With DFT-r2SCAN, we obtain for cadmium on the indium site (Cd_In) (site 3 of 3) in monoclinic In6NPAs4 (C2, monoclinic) (1 in 24) a calculated energy gap between occupied and unoccupied states of 0.000 eV.
Calculations on orthorhombic Zn3Hg2Se2Te3 (Imm2, orthorhombic) with optB88-vdW (remark: doubtful: it includes the strain energy of another functional's geometry) yield a formation energy of -0.36 eV atom⁻¹.
Calculations on a neutral Ge vacancy (site 3 of 3) in Ba2InGa3Ge4 (P-4m2) (30-atom cell, from the pure elements) with DFT-HSE06 (remark: doubtful: it includes the strain energy of another functional's geometry) yield a defect formation energy of 1.04 eV.
With DFT-r2SCAN, we obtain for monoclinic Cu4ZnHgGe2S2Se6 (Cm, monoclinic) an atomic volume of 21.6 Å³/atom.
Calculations on VPdTe4 (Cm) with DFT-PBEsol (remark: doubtful: it includes the strain energy of another functional's geometry) yield a formation energy of -0.24 eV atom⁻¹.
With OFR2, we obtain for lutetium on the lanthanum site (Lu_La) in cubic CaLaPdCu (F-43m, cubic) (1 in 8) (remark: doubtful: it includes the strain energy of another functional's geometry) a substitutional energy of -0.02 eV.
Calculations on a neutral palladium-on-silver antisite (Pd_Ag) (next to 8 Ba) in monoclinic Ba6PdAg5 (C2/m, monoclinic) (36-atom cell) with DFT-r2SCAN yield a mean outward displacement of first-shell atoms from the defect site of -0.087 Å and a greatest distance moved by any host atom of 0.094 Å.
Calculations on Sr2SiO4 (Fddd) with AM05 yield a calculated Eg of 4.11 eV.